Calculated properties

Q: What does DFT-HSE06 give for Hf substituting for Ca in CaRuZn (C2/m) (1 in 12) (remark: doubtful: the cell isn't fully relaxed)?
A: The density of states within about 0.4 eV of the Fermi energy is 0.459 states/eV per atom.

Task: estimate the AM05 result for Ti substituting for Sc in a sheet of ScI3 (1 in 8) (remark: doubtful: it includes the strain energy of another functional's geometry).
Answer: substitution energy E_sub 2.21 eV

Task: estimate the DFT-PBEsol result for Zr-site vanadium in Zr2N2O (Immm) (under +3% of biaxial strain in the (100) plane (on the ordered crystal's own axes), 10% V).
Answer: cell parameter a 3.753 angstrom, cell parameter along the b axis 4.112 angstrom, unit-cell parameter c 11.35 angstrom, average bond length at the dopant site (5 nearest neighbors) 1.989 angstrom and lattice volume change on a per-atom basis -2.029 %

Q: What does r²SCANh give for O-site N (site 2 of 2) in barium metastannate (I4/mcm) (1 in 18)?
A: The net spin magnetic moment per cell is 1 Bohr magnetons and the largest local spin magnetic moment μ_spin is 0.596 Bohr magnetons.